r²SCAN+rVV10 gives a 3-atom Sb cluster on bare TaC(100) (lowest form found, unreacted with the surface) (remark: this method missed its lab check) a −E_form per atom of the adsorbed cluster, relative to isolated adatoms (positive = stable) of -0.30 eV, a dissociation energy for loss of one atom as an isolated adatom of 0.20 eV and an E_bind per atom, free-atom reference (positive = stable) of 3.07 eV.
r2SCAN predicts that Br at an interstitial site in TiAl3 (space group I4/mmm) (minimum-energy Br_Al kick-out configuration, Br adjacent to 6 Al and 3 Ti, Al host atoms displaced from lattice sites, Br from Br2 gas) (remark: not checked against measurements) has a heat of solution without zero-point correction of 4.65 eV and a zero-point-corrected energy of solution ΔE_sol of 4.67 eV.
PBEsol gives polar orthorhombic HfO2 (space group 29) with cation-site Tm at 6.25% and compensating O vacancies on 1.56% of the O sublattice (unstressed, one Hf30Tm2O63 SQS, +P to −P along the lowest unconstrained path located, 32 f.u. switched) (remark: not checked against measurements) a switching barrier Eb of 51.5 meV per formula unit.
CCSD(T)//ωB97X-D3(BJ) predicts that gas-phase ligand exchange between SiH2ClCH3 and AlH3 to form SiH3Cl and AlH2(CH3) (remark: not checked against measurements) has an activation enthalpy ΔH‡ at 298 K for the singlet pathway from isolated reactants of 81.3 kJ/mol.